Simulation summary

compound; system; functional; remark; net Cu growth per cycle at 200 °C [atoms/nm²]
thermal ALD of CuAl2 on Al-terminated θ-CuAl2(001) from Cu(P(CH3)3)(acac), then Al(CH3)2Cl, then H2; doses: 10 Pa for 2 s then 100 Pa for 10 s then 100 Pa for 10 s, with 5 s purges, acac: acetylacetonate; a mean-field microkinetic model on optB88-vdW//rev-vdW-DF2 (worse than guessing on published processes); "this model missed its lab check; the precursor already loosens a ligand as it lands; the model has no sink for the precursor's carbon, so any that stays limits growth; saturation is unsure, as dense layers rebuild the surface; no growth of CuAl2, with solid Al2O3 favoured; that may be false, as this functional puts deposition too far uphill; not yet steady"; -0.025